First-principles data

Calculations on oxygen-site nitrogen complexed with the lithium interstitial in alpha-quartz silicon(IV) oxide (net spin 1 μB at charge -1 and 0 μB at charge -2, in a metastable form at charge -1) with HSE06 (remark: one charge is never the lowest (negative U); the pair isn't bound at some charges; one vibration describes it poorly; from an extrapolated curve; such values missed their lab check) yield a Huang–Rhys S of the final charge state -2 after a vertical transition at the geometry of charge state -1 of 73.